Relaxed structures from a DFT study of a free-standing (110) film of 8 cation layers cut from polar orthorhombic (Pca21) Hf0.5Zr0.5O2; polar axis c, Hf and Zr in alternate planes, with 3 HCl taken up on each face per 37 Å² cell

They can include metastable forms, forms that only their symmetry keeps from distorting, and reference structures, such as a clean host or a free molecule. Many lattices were held, and may come from another functional. Learned potentials proposed many of the starting structures, and made any amorphous part.

A film (6 Cl, 6 H, 8 Hf, 32 O and 8 Zr atoms), relaxed in r2SCAN+rVV10:
60
Lattice="5.0607 0 0 0 7.2744 0 0 0 31.7" pbc="T T F"
Cl 0.837 7.135 7.012
H 0.358 1.915 7.203
Cl 2.699 4.033 7.186
H 4.325 3.096 7.348
O 0.188 2.805 7.582
H 4.274 5.148 8.3
Cl 3.329 0.724 8.665
O 4.878 5.187 9.077
Zr 1.304 3.527 9.321
Hf 1.124 6.999 9.443
O 2.224 5.364 9.709
O 0.691 1.672 10.006
O 3.074 3.178 10.394
Hf 3.745 5.184 11.01
Zr 3.884 1.506 11.138
O 5.055 6.797 11.214
O 0.412 3.966 11.314
O 2.554 7.188 11.317
O 0.031 1.702 12.8
O 2.964 4.695 12.784
O 2.564 1.947 12.944
Zr 1.304 0.017 12.996
Hf 1.231 3.553 13.138
O 0.506 5.503 13.619
O 3.082 7.024 14.123
Hf 3.791 1.69 14.643
O 5.042 3.362 14.847
Zr 3.779 5.22 14.753
O 0.542 0.606 14.979
O 2.514 3.53 15.004
O 3.072 1.17 16.45
O 5.049 5.523 16.417
O 2.513 5.691 16.567
Zr 1.251 3.824 16.671
Hf 1.263 0.091 16.785
O 0.553 2.025 17.306
O 3.049 3.543 17.772
Hf 3.774 5.494 18.256
Zr 3.826 1.764 18.435
O 0.029 7.117 18.486
O 2.561 0.07 18.63
O 0.43 4.345 18.644
O 0.016 1.895 20.136
O 2.917 5.054 20.054
O 2.533 2.247 20.198
Zr 1.343 0.291 20.284
Hf 1.197 3.825 20.443
O 0.543 5.859 21.005
O 3.202 0.107 21.422
O 4.816 3.69 21.852
Zr 3.787 5.494 21.948
Hf 3.655 2.06 22.033
O 2.353 3.85 22.307
Cl 0.876 1.026 22.764
H 1.839 3.883 23.222
Cl 3.732 5.898 24.312
Cl 3.511 2.034 24.431
O 1.149 3.95 24.527
H 0.491 4.661 24.608
H 0.639 3.141 24.688
